DFT results

| compound | system | functional | remark | HF uptake energy of the bare film, normalised to the number of charge pairs placed on its faces (negative if favourable) [eV] |
|---|---|---|---|---|
| substrate-free ZrO₂ film with a thickness of 8 cation layers, cut parallel to the (011) plane of the polar Pca21 crystal | polarization along c, 1 F⁻ adsorbed on the positive surface and 1 H⁺ on the negative surface per 38 Å² cell | LDA on r2SCAN+rVV10 geometries | not checked against measurements; the bare film is only metastable | -3.337 |